PET-OMat-S (machine-learned potential) predicts that Pb3Sn2SeTe4 (space group I4mm) (P = 6 GPa) (remark: without LO-TO splitting) has a highest phonon wavenumber at q = 0 (without LO–TO splitting) of 136 cm^-1.
hybrid DFT (HSE06) gives LiRh2NiC (space group P4/mmm) (keeping the MgRh2NiC lattice) (remark: without LO-TO splitting) a highest phonon wavenumber at q = 0 (without LO–TO splitting) of 635 cm^-1.
DFT (PBEsol) gives Ca4Po3Te (space group Pm-3m) (remark: without LO-TO splitting) a highest phonon wavenumber at q = 0 (without LO–TO splitting) of 163 cm^-1.
AM05 predicts that AgIn2BiI6 (space group R3) (remark: without LO-TO splitting) has a highest phonon wavenumber at q = 0 (without LO–TO splitting) of 120 cm^-1.